{"compound": "Ge DB backed by three Ge atoms near the Ge(001)/GeO2 interface", "system": "1.5 Å into the Ge from interface 2, total charge 0, reaction: Ge• + HF → Ge-F + H", "method": "r²SCAN", "remark": "one path at one site in one model; the released atom ends up bonded, not free; the reactants have a lower arrangement; not checked against measurements", "reaction energy [eV]": 0.55}
{"compound": "Si2N2O/Si(001)", "system": "Si dangling bond (backed by three Si, a centre of the Pb family) near the interface, 0.8 Å into the Si from interface 1, total charge 0, reaction: Si• + H2 → Si-H + H", "method": "r²SCAN", "remark": "one path at one site in one model; the released atom ends up bonded, not free; an end point may not be fully relaxed; the path dips below its start; the products have a lower arrangement; the same calculation in HSE06 missed its lab check", "reaction energy [eV]": 0.24}